Computed values

Calculations on a (001) film of Sr2FeO4 (strontium iron oxide) (slab thickness of about 12 Å, indexed in the ordered cell, Sr atoms nearest the surface replaced with Pb) with PBE yield a magnetic moment of 0.5 μ_B/atom.